## NaGaS3 [P21]
r2SCAN results
formation energy relative to the convex hull: 68 meV atom⁻¹
cohesive energy per atom: 3.40 eV per atom
density: 2.72 g/cm3